1. cubic Al$_{4}$Sb$_{3}$As (space group P$\bar{4}$3m, no. 215), O$_{Sb}$, ordered alloy: r²SCAN+rVV10 Q$_{Bader}$(O), q = +1 -1.79 e, Q$_{Bader}$(O), q = -1 -1.73 e
2. (Ca, Ta)-codoped t-ZrO$_{2}$ (P42/nmc) with dopants on 6.25% and 12.5% of cation sites, respectively, zero external stress, random alloy modelled by one Zr$_{26}$Ta$_{4}$Ca$_{2}$O$_{64}$ SQS: r²SCAN+rVV10 effective CN of O 3.2, mean bond length of oxygen atoms 2.132 Å
3. F-43m ZnSe with [Na_Zn] = 1.4×10²¹ cm⁻³ (6.25% of Zn sites), neutral dopants arranged periodically, fixed undoped r2SCAN cell, without spin-orbit interaction: r2SCAN (remark: the same calculation in HSE06 missed its lab check) calculated dopant-induced band-gap change ΔE$_{g}$ between host-derived band edges 0.112 eV
4. In-Ga-O in the amorphous phase (In:Ga at. ratio 1:5), Ga atom (bonded to 5 O; 2.81 Å from the defect) at an O vacancy (charge +2; the missing O was bonded to 1 In and 2 Ga; nearest metals Ga at 2.2 Å, Ga at 2.4 Å, Ga at 2.8 Å, Ga at 2.8 Å and In at 2.9 Å): LAK on r²SCAN geometries (remark: such values missed their lab check; a learned potential made the glass) ⁷¹Ga quadrupole coupling C_Q (eQV_zz/h) 9.6 MHz
5. one C atom on free-standing monolayer h-BN with a single N vacancy, the relaxed defect's two sides differ, and one is called the upper: RPBE-D3(0) on r²SCAN+rVV10 geometries (remark: barely checked against measurements) deepest-site energy with respect to the adsorbed atom on the undefected layer -9.38 eV
6. 3C-SiC (space group F-43m), Mg on Si's site, 3C polytype, charge -1, spin 1/2, about C3v symmetry: DD-PBE0 on HSE06 geometries total spin-up minus spin-down population of the C atoms 0.91 electrons, total spin-up minus spin-down population of the Mg atoms 0.05 electrons, total spin-up minus spin-down population of the Si atoms 0.04 electrons
7. silylation Co(acac)2 + SiHCl$_{3}$ → Co(SiCl$_{3}$)(acac) + acacH in the gas phase, Hacac: acetylacetone (enol), acac: acetylacetonate: PW6B95-D3(BJ)//ωB97X-D3(BJ) (remark: not checked against measurements; the saddle lies below the separated products) ΔH‡ for the quartet channel at T = 298 K referenced to the isolated reactants 130.8 kJ/mol
8. hexagonal La2O3 (space group P-3m1), Ge on La's site next to Y on La's site, charge 0, spin 1/2, about Cs symmetry, nucleus: La with 7 O at 2.38 to 2.72 Å, 3.91 Å from the atom with the most spin, mean of 2 alike: HSE06 (remark: this charge is never the stable one; the isotropic part lacks core polarization) smallest-magnitude principal value of the ¹³⁹La hyperfine tensor 6.80 MHz, middle eigenvalue of the ¹³⁹La hyperfine interaction tensor (ordered by absolute value) 6.98 MHz, eigenvalue of the ¹³⁹La hyperfine interaction tensor with the largest absolute value 10.2 MHz